Calculated properties

Within r²SCAN, KBiCu2S3 (potassium bismuth copper sulfide) [P-1] is found to have a crystal density of 4.99 g/cc, a formation energy ΔE_cp relative to the most competing phases of 35 meV atom⁻¹ and an atomisation energy per atom of 3.42 eV/atom.
Within r²SCAN, Li2MgGeTe4(101) [I-42m] is found to have an ionization energy of 5.45 eV.
Within Boltzmann equation in r2SCAN, Hf2InN (hafnium indium nitride) [P6_3/mmc] (remark: without scattering by electrons; metallic, and in good metals electrons carry most of the heat; the lattice part leaves out scattering by electrons, so may be too high) is found to have a charge-carrier thermal conductivity LσT at 300 K calculated with r²SCAN of 31.00 W m-1 K-1, a r2SCAN Boltzmann-transport lattice thermal conductivity anisotropy (highest/lowest direction) at 300 K of 1.90, a lowest principal lattice thermal conductivity at 300 K from the phonon Boltzmann equation with r2SCAN force constants of 11.40 W m-1 K-1 and a directionally averaged lattice contribution to the thermal conductivity at 300 K (DFT, r2SCAN) of 18.3 W m-1 K-1.
NiGeO3 [R-3] was studied in HSE06 (remark: without scattering by spins), where its lattice thermal conductivity along the a axis at 300 K from the Boltzmann transport equation with HSE06 equals 17.67 W m-1 K-1, its HSE06-BTE κ_l ∥ b at 300 K equals 17.67 W m-1 K-1, its c-axis κ_l at T = 300 K obtained by solving the BTE at the HSE06 level equals 15.58 W m-1 K-1, its average lattice thermal conductivity without isotope scattering at 300 K from the Boltzmann transport equation using HSE06 equals 17.35 W m-1 K-1 and its highest principal lattice thermal conductivity at 300 K from the Peierls–Boltzmann equation with the HSE06 hybrid functional equals 17.67 W m-1 K-1.